{"formula": "Mo2Ni6P3", "sg": "Pmmn", "case": "r2SCAN structure, axes a < c < b", "xc": "HSE06 + Boltzmann transport with a constant mean free path", "remark": "the same calculation in r2SCAN missed its lab check", "weak-field ordinary Hall coefficient at 295 K with the magnetic field along the a axis [×10⁻¹⁰ m³/C]": 5.06, "low-field ordinary Hall constant at 295 K for a field applied along the b direction (positive if hole-like) [×10⁻¹⁰ m³/C]": 5.90, "ordinary Hall coefficient R0 in the low-field limit (T = 295 K, H ∥ c, negative for electrons) [×10⁻¹⁰ m³/C]": 6.28, "ordinary Hall coefficient R0 in the weak-field limit at 295 K, averaged over directions (negative for electron-like carriers) [×10⁻¹⁰ m³/C]": 5.74}
{"formula": "COH(ads) → OH(ads) + C(ads) on mixed-terminated (Al/Sc) Al3Sc(111)", "xc": "RPBE//rev-vdW-DF2", "remark": "no saddle, as the path falls straight to the products", "ΔE_max of the proposed path vs. adsorbed reactant [eV]": 0.65}
{"formula": "T-phase (P42/nmc) ZrO2 (101) film with 3 layers of metal ions and vacuum on both sides", "case": "3.6 x 3.6 x 5.2 Å reference cell for hkl, uncovered surfaces", "xc": "r2SCAN+rVV10", "remark": "not checked against measurements", "eff. coordination no., cation layer 1 from the surface, avg. of both faces": 6.0, "eff. coordination no., cation layer 2 from the surface, avg. of both faces": 7.1}
{"formula": "N-for-O substitution at the (010)-plane 180° ferroelectric domain wall in o-phase (Pca2_1) Hf0.5Zr0.5O2", "case": "with the tetragonal pattern kept and the polar layers in register, cations ordered in planes that alternate along c, at +1% biaxial strain across the polar axis, charge -1, defect at (0.25, 0.75, 0.25) of the non-polar parent's cell, 3-fold O site, one defect per 53 Å² of wall, wall moving with oxygen staying in its cation tetrahedron", "xc": "LDA on r2SCAN+rVV10 geometries", "remark": "not checked against measurements", "energy barrier for moving the defect-free domain wall over the same wall area [eV]": 0.138}
{"formula": "anti-aligned SnSe2 bilayer in the AbC AcB registry", "case": "in-plane lattice strained +2% along both axes, site letters run upward, cations lowercase and anions uppercase", "xc": "rev-vdW-DF2", "remark": "not checked against measurements; sensitive to the choice of valence shells", "interlayer distance between facing atomic planes [angstrom]": 2.790}
{"formula": "surface reaction CH4* → CH3* + H* on the Si-terminated PtSi(011) surface (axes b < a < c)", "xc": "rev-vdW-DF2", "remark": "not checked against measurements", "energy change of the surface reaction, each species adsorbed on its own [eV]": -1.07}
{"formula": "O-vacancy defect in amorphous In2O3", "xc": "HISS", "remark": "a learned potential made the glass; not checked against measurements; some of its traps are shallow in r2SCAN, and may ionise in a larger cell", "standard deviation across samples of the thermodynamic (+2/0) transition level, each charge state at its most stable site [eV]": 0.15}
{"formula": "Al2O3-covered Ge(001)", "case": "Ge atom (bonded to 1 H at 1.50 Å, 1 O at 1.80 Å and 2 Ge at 2.47 to 2.49 Å; 0.3 Å into the Ge from the interface) in a stack", "xc": "DFT-HSE06", "remark": "one small model of the interface", "q_Ge (IAO, ground state) [e]": 0.64}
{"formula": "m-HfO2", "case": "W at an interstitial site (W_i), charge state +2", "xc": "DFT-r2SCAN", "2-atom average QTAIM charge for the lower-valued of 2 kinds of O site 2.1 Å from the defect centre [e]": -1.31, "q_Bader(O) for one atom 2.1 Å from the defect center (higher of 2 distinct values at this distance) [e]": -1.27, "q_Bader(O) averaged over 3 atoms 2.2 Å from the defect center [e]": -1.30, "atoms-in-molecules (AIM) charge of one oxygen atom 2.3 Å from the defect's center [e]": -1.33, "atoms-in-molecules (AIM) charge of one hafnium atom 2.5 Å from the defect's center [e]": 2.42, "Bader charge on a single Hf atom at 2.8 Å from the defect centre, the lower of 2 distinct values there [e]": 2.50}
{"formula": "α-cristobalite SiO2(101) with 4.9 Si-CH3 per nm²", "case": "F atom (in FXe; bonded to Xe) of reacted XeF2 (split into CH3FXe (with CH3 from the slab, with no bond to the surface) and F (on Si)), coverage 0.61 per nm²", "xc": "PBEsol ΔSCF on r2SCAN+rVV10 geometries", "remark": "not checked against measurements; other products may be lower", "chemical shift ΔEb of the fluorine 1s binding energy relative to fluorine bonded to xenon in XeF2 vapour [eV]": -4.13}
{"formula": "(2×2)-O/Ru(0001) (0.25 ML, hcp hollow)", "case": "N atom (bonded to 2 C and Mo, and to Ru of the surface; one of 2 alike) of intact adsorbed Mo(NMe2)4, adsorption density 0.99 nm⁻²", "xc": "PBEsol ΔSCF on r2SCAN+rVV10 geometries", "remark": "its lab check passed, but had no case like this; partly dissociated, with a bond stretched by over 18%", "binding energy Eb of the nitrogen 1s level with respect to the Fermi energy after calibration to one experimental line [eV]": 398.06}
{"formula": "amorphous SiO2 with one OH group per six Si atoms (Si36O75H6 model)", "case": "reaction Si-O + HCl → Si-Cl + H-O of one molecule with one Si-O bond, reactant state with the molecule at the site, one scissile bond of 1.61 Å picked for a low-energy TS, attacked Si centre bearing 4 O, departing O bearing 2 Si at 140° to the scissile bond", "xc": "r2SCAN+rVV10", "remark": "the glass is a bond-switching model", "r(Si_attacked–O_leaving) [angstrom]": 1.61, "distance between the attacked Si and the Cl of the molecule [angstrom]": 3.65, "separation of the migrating hydrogen from the molecule-derived chlorine [angstrom]": 1.29, "interatomic distance between the departing O and the migrating H [angstrom]": 4.23}
{"formula": "initially bare Al(100), after adsorbing 25.1 O per nm²", "case": "1.27 nm² cell", "xc": "r2SCAN+rVV10", "remark": "a rebuilt layer, which a real surface needn't reach", "number of broken back bonds per cell": 68}
{"formula": "wurtzite-phase Al0.67Sc0.33N(0001) layer between two molybdenum (110) contacts held at the same potential", "case": "8 cation planes thick, ordered alloy with zigzag chains of the rarer cation, bcc Mo strained to fit the film, abrupt single-domain model, with 2/3 N added for each outermost cation at its top interface, polarized toward the top interface", "xc": "PBEsol with a finer k-mesh on r2SCAN+rVV10 geometries", "remark": "not checked against measurements; includes any change in the interface's reconstruction", "energy relative to the stoichiometric interface (N2 reference at 0 K, uncorrected) [eV per N added]": -1.88}
{"formula": "amorphous InGaZnO4 (cooled at 3 K/ps)", "case": "O atom (bonded to 1 In, 1 Ga and 1 Zn; 1.47 Å from the defect) at interstitial H (charge -1; as a hydroxyl; nearest metals In at 2.3 Å, Ga at 2.5 Å, In at 2.5 Å, Ga at 2.8 Å and Zn at 3.0 Å)", "xc": "LAK on r2SCAN geometries", "remark": "such values missed their lab check; a learned potential made the glass; metals trap two of the electrons, and in HSE06 such forms are almost never as stable as charge +1", "¹⁷O quadrupolar coupling constant C_Q [MHz]": 2.63}
{"formula": "surface decomposition of CH3NH2* to CH2NH2* + H* on the Al termination of θ-CuAl2(001)", "xc": "harmonic transition-state theory on optB88-vdW//rev-vdW-DF2", "remark": "the same calculation in rev-vdW-DF2 missed its lab check on barriers", "log10 of the forward rate constant in s⁻¹ at 200 °C": -3.1, "log10 of the forward rate constant in s⁻¹ at 300 °C": -0.4, "log10 of the forward rate constant in s⁻¹ at 400 °C": 1.5, "log10 of the site-normalized backward rate constant in s⁻¹ at unit coverages, 300 °C": 0.9, "log10 of the probability of reaction per surface impingement from the gas at 300 °C": -7.6}
{"formula": "gas-phase dissociation HfMe4 → HfMe3 + CH3", "xc": "B2GP-PLYP-D3(BJ)//ωB97X-D3(BJ)", "remark": "not checked against measurements", "BDE at 0 K [eV]": 3.50}
{"formula": "periodic bulk crystal of CuCl2", "sg": "C2/m", "case": "etch reaction CuCl2(s) + DME(g) → CuCl2(DME)(g) (DME = 1,2-dimethoxyethane)", "xc": "r2SCAN+rVV10", "net reaction energy per atom removed [eV]": 0.83}
{"formula": "CO on 4H-polytype SiC(0001) whose top Si atoms each carry one H", "case": "intact molecule, surface coverage 1.02 nm^-2", "xc": "rev-vdW-DF2//r2SCAN+rVV10", "remark": "not checked against measurements", "adsorption energy, defined as E(adsorbate/surface) − E(surface) − E(free adsorbate) [eV]": -0.08}
{"formula": "fluorinated wurtzite ZnO(10-10), with 11.9 F per nm²", "case": "reaction Zn(NMe3)* + NMe3(g) → Zn(NMe3)2* at a top Zn atom (originally bonded to 4 F and 1 O), 1.34 nm² cell", "xc": "r2SCAN+rVV10", "remark": "not checked against measurements; a state may be metastable; the surface is metastable, as it has a lower form", "reaction energy for uptake of the ligand [eV]": -1.39}
{"formula": "2H-MoS2", "sg": "P6_3/mmc, No. 194", "case": "Ta at the Mo position (TaMo)", "xc": "DFT-HSE06", "remark": "spin-orbit coupling matters here, and is left out; may be too deep; less sure for a partly filled d or f shell; this method missed its lab check", "E(0/-) - E_VBM [eV]": 0.13, "E_CBM - E(0/-) [eV]": 1.32}
{"formula": "gas-phase ion-pair formation e⁻ + acnac → CH3C(O)CHC(CH3)NCH2⁺ + H⁻ + e⁻", "case": "parent molecule: the neutral radical of the 4-methylamino-3-penten-2-onato ligand", "xc": "PBE0-D3(BJ)//ωB97X-D3(BJ)", "remark": "not checked against measurements", "thermodynamic energy threshold E_thr at 0 K [eV]": 9.32}
{"formula": "bare RuAl(110)", "case": "S atom (bonded to 2 H, and to 2 Ru of the surface) of intact adsorbed H2S, coverage 1.00 per nm²", "xc": "PBEsol ΔSCF on r2SCAN+rVV10 geometries", "remark": "not checked against measurements; at best metastable, as a reacted form is lower", "S 2p3/2 binding energy shift relative to S bonded to 2 H in gas-phase H2S, with the work function of the adsorbate-free surface added [eV]": -1.17}
{"formula": "an isolated pair of neutral Rb and Rh atoms", "case": "lowest electronic state found, relative to the separate atoms", "xc": "scalar-relativistic ωB97M-V", "remark": "not checked against measurements", "interaction energy at a separation of 2.2 Å [eV]": -0.722}
{"formula": "amorphous indium gallium zinc oxide with an atomic ratio of In:Ga:Zn = 4:2:3", "case": "O atom (bonded to 3 In and 1 Zn at 1.95 to 2.28 Å), quenched, defect-free, sample ID 3", "xc": "LAK on r2SCAN geometries", "remark": "such values missed their lab check; a learned potential made the glass", "¹⁷O quadrupolar coupling constant C_Q [MHz]": -2.10}
{"formula": "clean W(110)", "case": "ordered monolayer of the phosphonic acid C2H7O3P (R-PO(OH)2 → RPO3H* + ½ H2, R = ethyl), 1-molecule cell, 3.54 molecules/nm²", "xc": "rev-vdW-DF2", "remark": "not checked against measurements", "ΔE_rxn per molecule (vs uncoated surface + gas, negative if favourable) [eV]": -2.81, "area-normalised energy of reaction between the uncoated substrate and the vapour (negative when exothermic) [eV/nm²]": -10.0, "work function of the bare surface [eV]": 5.06}
{"formula": "gas-phase dissociative electron attachment e⁻ + Ir(hfac)(C2H4)2 → Ir(C2H4)2 + hfac⁻", "case": "hfac: hexafluoroacetylacetonato", "xc": "r2SCAN-D4//ωB97X-D3(BJ)", "remark": "not checked against measurements", "thermodynamic energy threshold E_thr at 0 K [eV]": 0.12}
{"formula": "coincidence interface of Ir(111) with β-Si3N4(0001)", "case": "near-coincidence 25:3 cell, rotated through 30°, Si3N4 layer under 3.2% and 3.2% in-plane strain", "xc": "DFT-PBEsol", "remark": "not checked against measurements; an idealized interface", "work of cleaving inside the Ir, leaving its interfacial layer attached [J m⁻²]": 4.70}
{"formula": "As dangling bond (backed by one Al, one Ga and one In) near the interface of Al2O3 on As-terminated In0.5Ga0.5As(001)", "case": "bottom As-terminated (001) In0.5Ga0.5As/Al2O3 interface #2, site 0.8 Å into In0.5Ga0.5As", "xc": "DFT-HSE06", "remark": "one site in one model; the defect moves or rebonds away from this site; this method failed its lab check on Si and SiC; includes rebonding", "configuration coordinate displacement ΔQ for the +1/-1 transition [amu^½ Å]": 16.8}
{"formula": "atomic Cl adsorbed on bare WC(0001), ending in W", "case": "1.14/nm² coverage", "xc": "r2SCAN+rVV10", "E_def(surface) [eV]": 0.13, "interaction energy of the deformed adsorbate and surface [eV]": -4.94, "nonlocal dispersion component of E_ads [eV]": -0.21, "ΔZPE_ads [eV]": 0.04, "maximum harmonic frequency of the adsorbate [1/cm]": 301}
{"formula": "Ba2Cd3Bi4", "sg": "Cmce, No. 64", "case": "crystal structure from r2SCAN, cell edges a, c, b in order of increasing length", "xc": "PBEsol + Boltzmann transport with a constant relaxation time", "remark": "the same calculation in r2SCAN missed its lab check on Hall coefficients for a constant mean free path; without dispersion, so weakly bound layers or chains may lie too far apart; the mean Hall coefficient's sign depends on the scattering that is assumed; may not be converged; so anisotropic that a polycrystal's value can lie far from the mean", "weak-field ordinary Hall coefficient at 295 K with the magnetic field along the a axis [×10⁻¹⁰ m³/C]": 5.15, "low-field ordinary Hall constant at 295 K for a field applied along the b direction (positive if hole-like) [×10⁻¹⁰ m³/C]": 0.236, "ordinary Hall coefficient R0 in the low-field limit (T = 295 K, H ∥ c, negative for electrons) [×10⁻¹⁰ m³/C]": -3.88, "ordinary Hall coefficient R0 in the weak-field limit at 295 K, averaged over directions (negative for electron-like carriers) [×10⁻¹⁰ m³/C]": 0.503}
{"formula": "zinc-blende Ge0.5Si0.5", "case": "Bi at the Si position (BiSi), ordered structure, +1 charge state, defect concentration 1×10²⁰ cm⁻³, electron-phonon scattering neglected", "xc": "HSE06 (partly with r2SCAN force constants) + T-matrix and Boltzmann transport", "remark": "the same calculation in r2SCAN missed its lab check on dopants that give free carriers; from a small supercell, whose images affect the defect strongly; the real, disordered material conducts heat much less well", "mean phonon-defect scattering rate τ⁻¹ at 0.5 THz from the force-constant perturbation VK alone [ns⁻¹]": 0.0021, "mean phonon-defect scattering rate τ⁻¹ at 1 THz from the force-constant perturbation VK alone [ns⁻¹]": 0.039, "mean phonon-defect scattering rate τ⁻¹ at 1.5 THz from the force-constant perturbation VK alone [ns⁻¹]": 0.29, "mean phonon-defect scattering rate τ⁻¹ at 2 THz from the force-constant perturbation VK alone [ns⁻¹]": 2.1, "mean phonon-defect scattering rate τ⁻¹ at 3 THz from the force-constant perturbation VK alone [ns⁻¹]": 55, "mean phonon-defect scattering rate τ⁻¹ at 4 THz from the force-constant perturbation VK alone [ns⁻¹]": 25}